We ran DFT (r2SCAN) on the (11-20) surface of AgMnSe2 (R3m) (5.5 Å film) (remark: not the ground state) and found that its surface energy σ is 0.38 J/m². We ran HISS on the (10-11) facet of Ni2Se3 (R-3c) (10.0 Å slab) (remark: doubtful: it includes the strain energy of another functional's geometry) and found that its surface energy σ is 0.51 J/m². We ran DFT (r2SCAN) on the (100) facet of ScAgTe2O8 (Cmmm) (10.1 Å slab) and found that its surface energy σ is 1.71 J/m². We ran hybrid DFT (HSE06) on the (100) facet of SrHfIr2Al (I-4m2) (12.7 Å slab) (remark: doubtful: it includes the strain energy of another functional's geometry) and found that its surface energy σ is 1.40 J/m². We ran N12 on the (11-20) surface of La5As4Bi (R-3m) (8.7 Å film) (remark: doubtful: it includes the strain energy of another functional's geometry) and found that its surface energy σ is 0.96 J/m². We ran mBEEF on the (10-10) facet of CsVI3 (P6_3/mmc) (6.9 Å slab) (remark: not the ground state; doubtful: it includes the strain energy of another functional's geometry) and found that its surface energy σ is 0.09 J/m². We ran hybrid DFT (HSE06) on the (110) surface of Y2TeSe (P4mm) (8.7 Å film) (remark: doubtful: it includes the strain energy of another functional's geometry) and found that its surface energy σ is 0.37 J/m². When the (110) facet of Y2PtAg (P4/mmm) (5.0 Å slab) is calculated with PET-OMAD-S (machine-learned potential), the surface energy σ is 0.90 J/m². We ran mBEEF on the (010) surface of FrHPo (Amm2) (12.5 Å film) (remark: doubtful: it includes the strain energy of another functional's geometry) and found that its surface energy σ is 0.13 J/m². When the (100) facet of BaAu2ZnIn (I-4m2) (4.5 Å slab) is calculated with vdW-DF-cx (remark: doubtful: it includes the strain energy of another functional's geometry), the surface energy σ is 1.05 J/m². We ran hybrid DFT (HSE06) on the (11-20) facet of Pt2AuZn7 (P3m1) (8.5 Å slab) (remark: doubtful: it includes the strain energy of another functional's geometry) and found that its surface energy σ is 0.88 J/m². When the (10-10) facet of Ba2Pt3Zn6 (P-62m) (6.8 Å slab) is calculated with r²SCAN+SOC (remark: doubtful: it includes the strain energy of another functional's geometry), the surface energy σ is 0.68 J/m². When the (101) facet of Ta4VGe3 (I4/mcm) (11.1 Å slab) is calculated with r²SCAN+SOC (remark: doubtful: it includes the strain energy of another functional's geometry), the surface energy σ is 2.04 J/m². When the (100) surface of Ca2Pd2Cu (Immm) (6.4 Å film) is calculated with DFT (r2SCAN), the surface energy σ is 1.10 J/m². When the (001) facet of Ti5VRh6 (Immm) (6.0 Å slab) is calculated with DFT (r2SCAN), the surface energy σ is 2.29 J/m². We ran DFT (r2SCAN) on the (11-20) facet of Sc2InSe (R-3m) (3.6 Å slab) and found that its surface energy σ is 1.06 J/m². When the (110) surface of Ti3RhZn2 (P4mm) (4.4 Å film) is calculated with BLYP (remark: doubtful: it includes the strain energy of another functional's geometry), the surface energy σ is 1.41 J/m². We ran DFT (r2SCAN) on the (11-20) facet of WB2 (tungsten diboride) (R-3m) (4.5 Å slab) and found that its surface energy σ is 2.97 J/m². When the (100) surface of Cu5Ge (Cmmm) (7.3 Å film) is calculated with HISS (remark: doubtful: it includes the strain energy of another functional's geometry), the surface energy σ is 1.30 J/m². When the (11-20) surface of SrLaPt2As2 (P-3m1) (8.6 Å film) is calculated with r²SCAN+SOC (remark: doubtful: it includes the strain energy of another functional's geometry), the surface energy σ is 1.13 J/m². We ran DFT (PBEsol) on the (100) facet of Ta3Ni4 (I4/mmm) (4.7 Å slab) and found that its surface energy σ is 3.20 J/m². We ran DFT (PBEsol) on the (010) facet of monoclinic Cu2SiS3 (5.5 Å slab) and found that its surface energy σ is 0.44 J/m². We ran optPBE-vdW on the (100) facet of VPd5 (Cmmm) (5.8 Å slab) (remark: doubtful: it includes the strain energy of another functional's geometry) and found that its surface energy σ is 1.80 J/m². When the (010) facet of MnVSb2O8 (Cmmm) (9.8 Å slab) is calculated with r²SCAN+rVV10 (remark: doubtful: it includes the strain energy of another functional's geometry), the surface energy σ is 0.92 J/m². We ran sX-LDA on the (100) surface of Al2PAs (Pca21) (13.6 Å film) (remark: doubtful: it includes the strain energy of another functional's geometry) and found that its surface energy σ is 0.79 J/m². When the (010) facet of TaW3 (Immm) (9.0 Å slab) is calculated with DFT (r2SCAN), the surface energy σ is 3.35 J/m². We ran SOGGA on the (100) surface of Sr5Ca2 (C2/c) (9.1 Å film) (remark: doubtful: it includes the strain energy of another functional's geometry) and found that its surface energy σ is 0.50 J/m². When the (010) facet of Sn2Ge3SeTe4 (Imm2) (12.0 Å slab) is calculated with DFT (LDA) (remark: doubtful: it includes the strain energy of another functional's geometry), the surface energy σ is 0.29 J/m². When the (010) facet of La2PtPd2 (Immm) (13.3 Å slab) is calculated with DFT (LDA) (remark: doubtful: it includes the strain energy of another functional's geometry), the surface energy σ is 1.24 J/m². When the (110) facet of SrCaAuAl (Amm2) (7.8 Å slab) is calculated with DFT (r2SCAN), the surface energy σ is 0.65 J/m². We ran MS0 on the (100) surface of Ca3Pd2Au7 (C2/m) (13.5 Å film) (remark: doubtful: it includes the strain energy of another functional's geometry) and found that its surface energy σ is 1.03 J/m². When the (001) facet of Ag2PO4 (Fddd) (5.9 Å slab) is calculated with hybrid DFT (HSE06) (remark: doubtful: it includes the strain energy of another functional's geometry), the surface energy σ is 0.58 J/m².